According to DFT-PBE, AuCl₆Cs₂In (Pmn2₁, No. 31) (under 8 GPa) (remark: doubtful) has a shortest bond length from Cl to its first coordination sphere of 2.355 Å. According to PBE+D3(BJ), VCl2 (C2/m) has a shortest bond length from Cl to its first coordination sphere of 2.447 Å and a maximum first-shell Cl–neighbour separation r_max of 2.458 Å. According to rev-vdW-DF2, Cl₄FeNi (C2/m, No. 12) has a shortest bond length from Cl to its first coordination sphere of 2.401 Å and a maximum first-shell Cl–neighbour separation r_max of 2.446 Å. According to DFT-PBE, Br₃Cl₃Cs₂PbSn (Pm, No. 6) (under 3 GPa) (remark: doubtful) has a shortest bond length from Cl to its first coordination sphere of 2.729 Å and a maximum first-shell Cl–neighbour separation r_max of 2.832 Å.